Computed values

Formula, System, Method, Remark, ¹¹⁵In isotropic hyperfine constant [MHz], b(¹¹⁵In) (A∥ = a + 2b) [MHz]
cubic In2O3, "Al–N complex (Al(In)–N(O)), charge +2, spin 1/2, on the In site with 6 O at a mean 2.19 Å, about C1 symmetry, nucleus: In with 6 O at 2.10 to 2.28 Å, 3.18 Å from the atom with the most spin", HSE, the isotropic part lacks core polarization, 45.1, 4.49